Computed values

Crystal & Space group & Method & Result \\
\hline
AlTi2V2N3 & P63/mmc & r²SCAN & plasma frequency 1.74 eV; rms Fermi velocity 2.19 ×10⁵ m/s; resistivity times mean free path 40.0 ×10⁻¹⁶ Ω m²; lowest plasma frequency 1.01 eV; highest plasma frequency 2.01 eV; resistivity times mean free path along best axis 31.2 ×10⁻¹⁶ Ω m² \\
monoclinic Sr$_{3}$Mg$_{2}$Sb$_{4}$ & C2/m & r²SCAN+rVV10 & field gradient Vzz (Mg) 0.42 ×10²¹ V/m²; field gradient's asymmetry (Mg) 0.70; quadrupole coupling size (Mg) 2.01 MHz; highest NQR line (Mg) 0.560 MHz \\
orthorhombic ZrCuSi & Pnma & r²SCAN & mean Bader charge (Zr) 1.49 e; mean Bader charge (Cu) -0.54 e; mean Bader charge (Si) -0.95 e \\
cristobalite-like GeSe2 & I-42d & r²SCAN+rVV10 & hole mass (in the ab plane) 0.94 m_e; hole mass (along c) 0.48 m_e \\